r2SCAN+rVV10 run on α-quartz SiO2(0001) with 9.7 geminal silanols per nm², reaction O-H* + WF6 → O-WF5* + HF (first ligand exchange), 1.44 nm² cell (remark: this method missed its lab check on barriers; a lower path may exist) finished: reaction barrier with respect to the adsorbed initial state = 0.78 eV, transition-state energy relative to the separated reactants = 0.44 eV, ΔE‡_rev (from an intermediate) = 0.34 eV, overall kinetic barrier (largest E_later − E_earlier over all pairs of states, counting desorption) = 0.78 eV
r2SCAN+rVV10 run on germanium (100)-(2×1) surface whose dimers each carry one SH and one H, with SH always on the same side of the row, etch step (*Ge)2(*GeH)Ge(SH) + HBr(g) → (*Ge)2(*GeH)GeBr + H2S(g) (HBr replacing SH), reactive Ge, pre-reaction bond lengths S 2.27, Ge 2.45, Ge 2.46, Ge 2.51 Å, 2.27 Å bond broken, 1.28 nm² supercell (remark: this method missed its lab check on barriers) finished: activation energy Ea with respect to the adsorbed reactant state = 0.66 eV, transition-state energy relative to the separated reactants = 0.26 eV, reverse barrier height measured from the adsorbed product state = 0.84 eV
rev-vdW-DF2//r2SCAN+rVV10 run on rebonded SB step model of otherwise clean Si(001)-(2 × 1), reaction PH2* → PH* + H* (decomposition of an adsorbed fragment; the group's H moves to a surface Si atom that is three or more bonds from its site, and its P atom bonds to a surface Si atom that is bonded to its site) at two neighbouring rebonded atoms at a step's foot (Si-PH2 and Si-H), in-plane supercell area 4.73 nm² (remark: r2SCAN+rVV10 missed its lab check on barriers; a bare dimer is flat rather than buckled in some state; a spin crossing wasn't calculated; its electronic state is in doubt; the steps were kept buckled, though a level form with spins is lower in some methods) finished: energy barrier = 1.09 eV, reverse barrier = 1.46 eV